{"formula": "tin tungsten oxide (SnWO4)", "sg": "P2_1/c", "xc": "r2SCAN meta-GGA", "depth of the electron polaron state below the conduction band minimum [eV]": 1.37, "energy gain on self-trapping of an excess electron [eV]": 0.47, "small electron polaron binding energy on a metal or metalloid site [eV]": 0.47}
{"formula": "Bi2TeO6", "sg": "Cmce", "xc": "r2SCAN meta-GGA", "depth of the electron polaron state below the conduction band minimum [eV]": 0.83, "energy gain on self-trapping of an excess electron [eV]": 0.02, "small electron polaron binding energy on a metal or metalloid site [eV]": 0.02}